Simulation summary

## MgPbHfTiO6 [R3m]
GGA-PBEsol results
remark: doubtful: it includes the strain energy of another functional's geometry
ΔE_mix vs. R3m Pb2HfTiO6 and R3m Mg2HfTiO6: 12.49 meV/atom